Simulation summary

When the 90° H-T (head-to-tail) DW with wall plane (011) in HfO2 (Pca2_1, No. 29) (a twin that exchanges b and c, by the operation (-a,c,b)) is calculated with r2SCAN+rVV10 (remark: not checked against measurements), the wall energy is 638.1 mJ/m², the domain-wall migration barrier for a one-step shift of the whole wall, with O staying in its cation tetrahedron is 140.9 mJ/m², the change in polarization across the wall, with oxygen staying in its cation tetrahedron is 76.6 μC/cm² and the expansion across the domain wall is 6 pm. When P_Ru in Ru(0001) (site depth 2.1 Å) is calculated with BEEF-vdW on rescaled rev-vdW-DF2 geometries (remark: the same calculation in rev-vdW-DF2 missed its lab check on pure metals), the substitution energy E_sub with PH3 gas minus 3/2 H2 as the P reservoir and solid Ru as the Ru reservoir is 0.08 eV and the E_segr from a like site at 4.2 Å depth to this site (negative if exothermic) is -0.29 eV. When an anatase-type TiO2–HfO2 superlattice with (001) stacking (3 and 1 cation planes in turn, stress-free, space group P-421m, the ideal anatase cell's axes a ≤ b, single domain at 0 K and fixed strain) is calculated with DFT-LDA (remark: the same calculation in r2SCAN+rVV10 missed its lab check; functionals disagree on whether it's polar), the average static dielectric constant is 474, the zero-frequency relative permittivity along the layer normal is 19.6, the static k-value in the a direction is 700, the static dielectric constant along b is 700 and the c-axis static dielectric constant is 19.6. When the reaction Si-O + HF → Si-F + H-O of one molecule with one Si-O bond in amorphous silicon oxycarbide with 9% C and no H (modelled as Si42C10O64) (at one 1.6 Å bond picked as typical, with the attacked Si bonded to 3 O and 1 C, and the leaving O to 2 Si at an angle of 131° to the bond) is calculated with r2SCAN+rVV10 (remark: this method missed its lab check on reaction energies; the glass is a bond-switching model; the attacked bond doesn't fully break), the Gibbs energy of reaction Δ_rG (25 °C, all partial pressures 1 bar) is 1.07 eV, the Gibbs energy of reaction Δ_rG (400 °C, all partial pressures 1 bar) is 1.67 eV and the Gibbs energy of reaction Δ_rG (900 °C, all partial pressures 1 bar) is 2.45 eV. When the aqueous cleavage of the Si-O bond of SiH-O at a corner of the cage Si4O6, whose other corners bear H (a cluster model of hydrogen silsesquioxane) by water (neat H₂O, associative path, 3 added explicit H₂O) is calculated with ωB97M-V/C-PCM//B3LYP-D4 (remark: this method missed its lab check), the Gibbs free energy of activation ΔG‡ at 25 °C for the greatest climb from the reactants or any previously reached minimum is 65.6 kJ mol⁻¹ and the log10 of the pseudo-first-order Eyring rate constant per bond in s⁻¹ at 25 °C in pure water is 1.3. When gaseous GaHF (name: fluorohydridogallium) is calculated with ωB97X-D3(BJ), the zero-point energy correction is 0.184 eV. We ran r2SCAN+rVV10 on Y/1H-MoS2 free-standing monolayer with a four-S vacancy cluster made of two adjacent empty columns (one Y atom) (at the saddle point for penetration through the sheet) and found that its normal distance to the central plane of the 2D layer is 0.00 Å, its Bader charge of Y is 1.41 e, its local magnetic moment on the Y atom from Hirshfeld partitioning is 0.01 μ_B, its total spin moment M_tot is 1 μ_B, its shortest Y–Mo distance d_min is 2.27 Å and its shortest Y–S distance d_min is 2.85 Å. When the Zn-N pair (Zn on Cu's site and interstitial N) in cubic Cu in Fm-3m (108-site supercell, pair separation 3.16 Å, 3 common host neighbors, N coordinated by 6 Cu) is calculated with RPBE on rescaled r2SCAN geometries (remark: not checked against measurements), the binding energy (positive for attraction) is 0.010 eV. We ran DFT (PBEsol) on randomly placed Si atoms on Co sites in cubic CoSi2 in Fm-3m (concentration 36% on the cobalt sublattice, 12.1 per 100 sites overall) (remark: a cell changed shape, which a film might not allow) and found that its density is 4.18 g/cc and its ΔV/V_0 vs. the defect-free crystal with equal site count (uncertainty ≥ 0.5 percentage points) is 10.0 %. We ran HSE06 on r2SCAN geometries on an O atom (bonded to 3 Ga at 1.80 to 1.94 Å) in amorphous oxide of In and Ga in the atomic ratio 1:5 (melt-quench model no. 2, without defects) (remark: such values missed their lab check; a learned potential made the glass) and found that its ¹⁷O quadrupole coupling C_Q (eQV_zz/h) is 5.16 MHz. We ran ωB97M-V//r2SCAN+rVV10 on the reaction aniline → NHPh* + H* (by N-H scission, opening one of the surface's Si-N bonds) on amorphous Si3N4 with 4.3×10¹⁴ cm⁻² NH2 and 4.3×10¹⁴ cm⁻² NH (in-plane cell area 1.16 nm²) (remark: r2SCAN+rVV10 missed its lab check on barriers; its edge-sharing tetrahedra may be unusually reactive; one patch of a glass that a learned potential made; the adsorbed and transition states count from slightly different forms of the surface; the slab has a lower form) and found that its ΔE‡ (from the adsorbed state) is 1.71 eV. We ran HSE06 hybrid DFT on monoclinic P21/c ZrO2 co-doped with Lu (6.25%) and Nb (6.25%) on the cation sublattice (0 GPa, Zr28Lu2Nb2O64 quasirandom supercell, single configuration) (remark: not checked against measurements) and found that its average high-frequency dielectric constant ε_∞ is 4.55. We ran HSE06 on r2SCAN geometries on an O atom (bonded to 2 In, 1 Ga and 1 Zn at 2.00 to 2.28 Å) in a-InGaZnO (In:Ga:Zn = 4:1:1) (melt-quench model no. 4, without defects) (remark: such values missed their lab check; a learned potential made the glass; the sign means little, as η is near 1) and found that its ¹⁷O quadrupole coupling C_Q (eQV_zz/h) is -4.43 MHz. We ran r2SCAN meta-GGA on InAs (F-43m) with Ge on 3.12% of the As sites (5.6×10²⁰ cm⁻³) (periodic array of neutral dopants, at the undoped r2SCAN+rVV10 lattice, no spin-orbit coupling) (remark: the same calculation in HSE06 missed its lab check) and found that its calculated change in the gap between the host-like VBM and CBM on doping is -0.031 eV. We ran r2SCAN meta-GGA on wurtzite Al0.83Sc0.17N with O on 6.25% of the anion sites and compensating vacancies on 2.08% of the cation sites (stress-free, one quasi-random Al39Sc8N45O3 cell) (remark: the same calculation in r2SCAN+rVV10 missed its lab check) and found that its ion-clamped dielectric constant perpendicular to c is 4.45 and its high-frequency relative permittivity ε_∞ along c is 4.70. We ran r2SCAN meta-GGA on heavily Ge-doped GaN (P6₃mc) at a doping level of 6.1×10²⁰ cm⁻³ (1.39% of N replaced) (periodic dopants in the neutral charge state, lattice vectors of the r2SCAN-relaxed undoped host, spin-orbit effects omitted) (remark: not checked against measurements) and found that its calculated mean energy of the minority-spin Ge p level in the gap (above the valence band edge) is 1.04 eV, its calculated bottom of the minority-spin Ge p level in the gap (above the valence band edge) is 0.81 eV, its calculated top of the minority-spin Ge p level in the gap (above the valence band edge) is 1.21 eV, its filling of the minority-spin Ge p level in the gap is 67 % and its share on Ge of the minority-spin Ge p level in the gap is 29 %.